Calculated properties

B<sub>2</sub>PAs [Pmc2<sub>1</sub>, No. 26], (001) in-plane biaxial strain of +2.4% by hybrid DFT (HSE06) (remark: without LO-TO splitting) -> top zone-centre optical mode 773 cm-1
RuIr<sub>4</sub> [R-3m, No. 166] by SevenNet-l3i5 (machine-learned potential) (remark: without LO-TO splitting) -> top zone-centre optical mode 215 cm-1
TiAg<sub>3</sub>Se<sub>4</sub> [P-43m, No. 215] by DFT-PBEsol (remark: without LO-TO splitting) -> top zone-centre optical mode 317 cm-1
CdHgZn2Se4 [Cm], +2% uniaxial strain along [100], other dimensions held by DFT-PBEsol (remark: without LO-TO splitting) -> top zone-centre optical mode 204 cm-1
Cu<sub>3</sub>AgCl<sub>4</sub> [I-42m, No. 121], (001) in-plane biaxial strain of +1.6% by MACE-MPA-0+D3(BJ) (machine-learned potential) (remark: without LO-TO splitting) -> top zone-centre optical mode 235 cm-1
LuNiAs [P6<sub>3</sub>/mmc, No. 194] by SevenNet-0 (machine-learned potential) (remark: without LO-TO splitting) -> top zone-centre optical mode 271 cm-1
NiSe2 [P-3m1], +2.4% biaxial strain in the (0001) plane, other dimensions held by r2SCAN+D3(BJ) (remark: without LO-TO splitting) -> top zone-centre optical mode 264 cm-1
Ag2PbS2Se2Si [Fmm2] by hybrid DFT (HSE06) (remark: without LO-TO splitting) -> top zone-centre optical mode 509 cm-1
ZrIr<sub>2</sub>SSe<sub>5</sub> [Cm, No. 8], 4.5 GPa by rVV10 (remark: without LO-TO splitting) -> top zone-centre optical mode 322 cm-1
MgO2 [Pa-3], -3% biaxial strain in the (001) plane by DFT-PBEsol (remark: without LO-TO splitting) -> top zone-centre optical mode 926 cm-1
ordered Sn<sub>0.5</sub>Ge<sub>0.5</sub> [C2/m, No. 12] by DFT (r2SCAN) (remark: without LO-TO splitting) -> top zone-centre optical mode 263 cm-1
ordered In<sub>0.5</sub>Al<sub>0.5</sub>P [P3m1, No. 156], 4 GPa by DFT-PBEsol (remark: without LO-TO splitting) -> top zone-centre optical mode 437 cm-1
SrTl [Pm-3m, No. 221], with the lattice vectors of SrCd by DFT (LDA) (remark: without LO-TO splitting) -> top zone-centre optical mode 105 cm-1
NiAu<sub>4</sub>Ag [P4/mmm, No. 123] by EAM (force field) (remark: without LO-TO splitting) -> top zone-centre optical mode 192 cm-1
PdSn<sub>2</sub> [Fm-3m, No. 225] by hybrid DFT (HSE06) (remark: without LO-TO splitting) -> top zone-centre optical mode 138 cm-1
SnGe<sub>3</sub>Se<sub>2</sub>Te<sub>2</sub> [Cm, No. 8] by PET-OMat-S (machine-learned potential) (remark: without LO-TO splitting) -> top zone-centre optical mode 179 cm-1